Computed values

We ran r2SCAN on intermetallic Nb5Ir [Cmmm, #65] and found that its density is 10.57 g/cm³, its energy above competing phases is 27 meV/atom, its cohesive energy is 6.85 eV/atom and its states at Fermi level is 0.53 per eV per atom.
When intermetallic WMo8 [I4/mmm, #139] is calculated with r2SCAN, the density is 11.20 g/cm³, the energy above competing phases is 5 meV/atom, the cohesive energy is 5.89 eV/atom and the states at Fermi level is 0.56 per eV per atom.